Computed values

1. Zn2MgSeTe2 (space group Imm2), (0 1 0) facet, 6.4 Å film: HSE06@PBE E_vac − E_CBM 3.43 eV
2. MgCaO4 (space group P2_1/c), (0 0 1) facet, 10.3 Å film: PBEsol E_vac − E_CBM 1.51 eV
3. monoclinic zirconia, (0 1 0) facet, 10.5 Å film: HSE06@PBE E_vac − E_CBM 1.33 eV; vs expt.: ZrO2 (phase not stated): electron affinity = 2.07 eV
4. As2Se3 (arsenic triselenide) (space group P2_1/c), 2D sheet, 2 layers: PBE+D3(BJ) E_vac − E_CBM 3.98 eV
5. 2H-aluminum phosphide, (10-10) facet, 6.7 Å film: PBEsol E_vac − E_CBM 4.04 eV
6. SnSiO4, (010)-oriented film, about 10 Å thick ({110} on the underlying tetragonal axes): PBEsol E_vac − E_CBM 5.86 eV
7. Sb4S3Te3 (space group Cm), 2D sheet, 2 layers: LDA (remark: doubtful) E_vac − E_CBM 5.63 eV
8. alpha-quartz SiO2 (space group P3121), (0001) surface, 5.5 Å film: HSE06@PBE E_vac − E_CBM 4.37 eV; vs expt.: SiO2 (amorphous): electron affinity = 0.9 eV (300 K, approximate)
9. CdTeMoO6 (space group P-42_1m), 2D sheet, 1 layer: r2SCAN E_vac − E_CBM 4.85 eV
10. LiSbSe2 (space group P21/m), (010) surface, 14.4 Å film: rev-vdW-DF2 E_vac − E_CBM 4.81 eV
11. SnTiSr2O6 (space group I4/m), (1 0 0) facet, 11.3 Å film: PBE0 E_vac − E_CBM 2.74 eV
12. Al2Ga3P5 (space group Cm), (0 1 0) facet, 5.7 Å film: HSE06@PBE E_vac − E_CBM 4.86 eV
13. Bi2Sb4Se6Te3, sheet: HSE06@PBE E_vac − E_CBM 4.62 eV
14. InSb (indium antimonide), (110)-oriented film, about 12 Å thick, with P for the outermost Sb: HSE06@PBE E_vac − E_CBM 4.29 eV
15. Hf4SeS3Te4, 2D sheet: HSE06 (remark: doubtful) E_vac − E_CBM 4.65 eV
16. wurtzite gallium phosphide, (10-10) facet, 9.9 Å film: LDA E_vac − E_CBM 4.10 eV; vs expt.: GaP (F-43m): electron affinity = 4 eV (300 K)
17. Y4InN5 (space group Immm), (010) surface, 9.7 Å film: PBEsol E_vac − E_CBM 2.81 eV
18. GeAsSe, neutral Ge vacancy (site 2 of 2) in a sheet, 24-atom cell: PBE+D3(BJ) E_vac − E_CBM 4.37 eV
19. PtMnSe3S, 2D sheet: WC (remark: doubtful) E_vac − E_CBM 5.26 eV
20. Zn2PI (space group R3m), sheet, 1 layer: HSE06+D3(BJ) (remark: doubtful) E_vac − E_CBM 2.38 eV
21. AlGaO3 (space group Cc), (0 1 0) facet, 11.2 Å film: PBEsol E_vac − E_CBM 4.13 eV
22. Al2PAs (space group R3m), (11-20) facet, 6.0 Å film: PBEsol E_vac − E_CBM 5.16 eV
23. Sn2Mg2As3 (space group R3m), (11-20) facet, 8.1 Å film: PBE E_vac − E_CBM 3.75 eV
24. Ga2TeSe, 2D sheet: LDA (remark: doubtful) E_vac − E_CBM 3.90 eV
25. InGaS2 (space group P-3m1), sheet, 2 layers: PBE+D3(BJ) E_vac − E_CBM 4.34 eV
26. lautite (CuAsS), (1 0 0) facet, 5.6 Å film: r2SCAN E_vac − E_CBM 4.13 eV
27. ZnLaSbO (space group P4/nmm), (1 0 0) facet, 4.2 Å film: PBEsol E_vac − E_CBM 3.04 eV
28. HfS2, sheet: HSE06 E_vac − E_CBM 4.88 eV
29. zinc-blende cadmium selenide (space group F-43m), (1 1 0) facet, 4.3 Å film: PBE+D4 E_vac − E_CBM 3.85 eV; vs expt.: CdSe (wurtzite, P63mc): electron affinity = 4.95 eV (300 K)
30. Cd2SeS (space group Pmn2_1), (1 0 0) facet, 8.6 Å film: r2SCAN E_vac − E_CBM 4.19 eV
31. InRbS2 (space group I-42d), (1 1 0) facet, 7.8 Å film: vdW-DF-C09 E_vac − E_CBM 2.49 eV
32. BiTeI (bismuth telluroiodide) (space group P3m1), 2D sheet, 3 layers: HSEsol (remark: doubtful) E_vac − E_CBM 3.88 eV